According to HSE06, Ba2MnSnO6 [Fm-3m] has a calculated band gap of 1.59 eV.

According to HSE06, Tl2PbInBr6 [R3] has a calculated band gap of 0.46 eV.

At the HSE06 level, FrZnBr3 [C2/m] shows a calculated band gap of 4.84 eV.

According to HSE06, NaCaRuCl6 [P-31c] has a calculated band gap of 2.18 eV.

At the HSE06 level, CaSnCl4 [C2/m] shows a calculated band gap of 3.81 eV.

According to r²SCAN, K3Sc3TcO8 [R-3m] has a calculated band gap of 1.99 eV.

According to HSE06, Ni2PdPtGe2 [P4mm] has a calculated band gap of 0.00 eV.

According to HSE06, KGeIO6 [P312] has a calculated band gap of 4.64 eV.

At the HSE06 level, (H3O)2GeF6·2H2O [P21/c] shows a calculated band gap of 7.90 eV.

At the HSE06 level, ThAsS [P4/nmm] shows a calculated band gap of 0.00 eV.

According to HSE06, C16H12N2NiO8S4 [P-1] has a calculated band gap of 2.64 eV.

According to HSE06, Zn3Ga2Cr12S24 [I-4m2] has a calculated band gap of 1.73 eV.

At the HSE06 level, C36H30Ge2O2 [P-1] shows a calculated band gap of 4.93 eV.

At the HSE06 level, HfSnO4 [I4_1/a] shows a calculated band gap of 4.87 eV.

According to HSE06, CuS2O5 [C2/c] has a calculated band gap of 3.12 eV.

According to HSE06, RbBO2 [R-3c] has a calculated band gap of 5.72 eV.

According to HSE06, NaCaMn3Si5O14(OH) [P-1] has a calculated band gap of 4.60 eV.

According to HSE06, Ag7InF12 [R-3] has a calculated band gap of 0.00 eV.

At the HSE06 level, Rb3Pu3NbS8 [R-3m] shows a calculated band gap of 0.77 eV.

According to HSE06, ordered ZrSn0.5Ge0.5Te [P-4m2] has a calculated band gap of 0.00 eV.

According to r²SCAN, Mg2Zn2Al [P4/mbm] has a calculated band gap of 0.00 eV.

According to r²SCAN, Sr4Pd2Pt [R-3m] has a calculated band gap of 0.00 eV.

According to HSE06, Ba2PmSbO6 [Fm-3m] (remark: 4f levels left out) has a calculated band gap of 5.72 eV.

According to r²SCAN, MgAg5 [R32] has a calculated band gap of 0.00 eV.

At the r2SCAN+rVV10 level, Ba2SrAl2P4 [C2/m] shows a calculated band gap of 0.61 eV.

According to HSE06, La2Ti2O5S2 [I4/mmm] has a calculated band gap of 2.07 eV.

At the HSE06 level, Tl2NbBr4F2 [I4/mmm] shows a calculated band gap of 2.36 eV.

At the HSE06 level, Tl2Fe2Cl7 [Cm] shows a calculated band gap of 2.32 eV.

At the HSE06 level, C12H12Br3N2Sb [P-1] shows a calculated band gap of 3.36 eV.

According to r²SCAN, Ta6MnRu [I4/mmm] has a calculated band gap of 0.00 eV.

At the HSE06 level, Cu3FeCr8Se16 [P-4m2] shows a calculated band gap of 0.00 eV.

At the r2SCAN+rVV10 level, Rb2CeErSe4 [P2/m] (remark: 4f levels left out) shows a calculated band gap of 0.93 eV.